Within r2SCAN, cubic Au4OS [No. 215] is found to have a lowest ω_opt(Γ) (< 0 if imaginary) of 41.34 cm^-1.

Within r2SCAN+rVV10, hexagonal NbTe2 [No. 194] is found to have a lowest ω_opt(Γ) (< 0 if imaginary) of 24.30 cm^-1.